Within r2SCAN+D3(BJ), rhombohedral Sb (space group R-3m, No. 166) (remark: doubtful) is found to have a mean Fermi velocity of 5.407 10⁵ m/s. Within AM05, tetragonal HfV2In (space group P4/mmm, No. 123) (on the lattice of HfZr2In) (remark: doubtful) is found to have a mean Fermi velocity of 1.709 10⁵ m/s.